First-principles data

HSE06 predicts that a neutral Ru vacancy (VRu) (8-fold site) in tetragonal Al1 Nb2 Ru3 (P4/mmm, No. 123) (relative to the pure elements, supercell of 24 atoms) (remark: doubtful: it includes the strain energy of another functional's geometry) has a defect formation energy of 1.50 eV. vdW-DF gives substitutional P on the N site (PN) (5-fold site) in monoclinic Ge2 Li4 N6 Sr3 (C2/m, No. 12) (1 out of 18) (remark: doubtful: it includes the strain energy of another functional's geometry) a substitution energy of 0.51 eV. r²SCAN predicts that substitutional Ir on the Rh site (IrRh) (5-fold site) in hexagonal Hf1 Rh6 Si4 (P-6m2, No. 187) (1 out of 18) has a lattice constant a of 6.941 Å, a lattice constant c of 3.702 Å, a mean distance from the doped site to its 5 nearest neighbours of 2.453 Å and a change in volume per atom of 0.147 %. MACE-MPA-0 (machine-learned potential) predicts that thenardite-type Cd2SiO4 has a volume of 13.1 Å³ per atom. PBEsol+D3(BJ) gives GeSeTe (C2/m) (remark: doubtful: it includes the strain energy of another functional's geometry) an energy of formation of -0.03 eV per atom. r²SCAN+D3(BJ)+SOC predicts that substitutional Pd on the Nb site (PdNb) in CrB-type NbB (1 out of 14) has a substitution energy of 2.72 eV. PBEsol gives Ca3N2 (P-3m1) a volume of 16.9 Å³ per atom. r²SCAN predicts that hexagonal Al3 Hf3 Ni2 Pd1 (P-62m, No. 189) has a density of states within about 0.4 eV of the Fermi level of 0.408 states/eV per atom.